{"compound": "HfZrCoNi", "space_group": "Amm2", "system": "(110) face, 6.3 Å slab", "method": "PET-OMat-S (machine-learned potential)", "surface energy per unit area [J/m²]": 1.6}
{"compound": "potassium astatide (KAt)", "space_group": "Fm-3m", "system": "(110) face, 12.7 Å slab", "method": "PET-MAD-S 1.6 (machine-learned potential)", "surface energy per unit area [J/m²]": 0.2}
{"compound": "ordered In0.5Al0.5Sb", "space_group": "R3m", "system": "(11-20) face, 4.5 Å slab", "method": "PBEsol+D3", "remark": "doubtful: it includes the strain energy of another functional's geometry", "surface energy per unit area [J/m²]": 0.6}
{"compound": "Sr2Ni4GeSi", "space_group": "P-3m1", "system": "(10-10) face, 7.0 Å slab", "method": "r²SCAN", "surface energy per unit area [J/m²]": 1.5}
{"compound": "MgZn2S2Se", "space_group": "Imm2", "system": "(100) face, 5.8 Å slab", "method": "BEEF-vdW", "remark": "doubtful: it includes the strain energy of another functional's geometry", "surface energy per unit area [J/m²]": 0.5}
{"compound": "Rh4Al", "space_group": "I4/m", "system": "(110) surface, 12.6 Å film", "method": "PET-OMAD-S (machine-learned potential)", "surface energy per unit area [J/m²]": 2.6}
{"compound": "Pd4Sn", "space_group": "Fdd2", "system": "(100) face, 4.8 Å slab", "method": "HISS", "remark": "doubtful: it includes the strain energy of another functional's geometry", "surface energy per unit area [J/m²]": 1.2}
{"compound": "magnesium orthovanadate (Mg3V2O8)", "space_group": "R-3m", "system": "(0001) face, 9.1 Å slab", "method": "PBEsol", "surface energy per unit area [J/m²]": 1.5}
{"compound": "HgZn2S3", "space_group": "P2_1", "system": "(110) face, 11.4 Å slab", "method": "vdW-DF3-opt1", "remark": "doubtful: it includes the strain energy of another functional's geometry", "surface energy per unit area [J/m²]": 0.4}
{"compound": "Sc2HfGa", "space_group": "P4/mmm", "system": "(110) face, 9.0 Å slab", "method": "PBEsol+SOC", "remark": "doubtful: it includes the strain energy of another functional's geometry", "surface energy per unit area [J/m²]": 1.4}
{"compound": "Mg2Zn3S4Se", "space_group": "Imm2", "system": "(100) face, 7.8 Å slab", "method": "HISS", "remark": "doubtful: it includes the strain energy of another functional's geometry", "surface energy per unit area [J/m²]": 0.5}
{"compound": "Hf2CSe", "space_group": "R3m", "system": "(11-20) face, 10.1 Å slab", "method": "HSE06", "remark": "doubtful: it includes the strain energy of another functional's geometry", "surface energy per unit area [J/m²]": 2.2}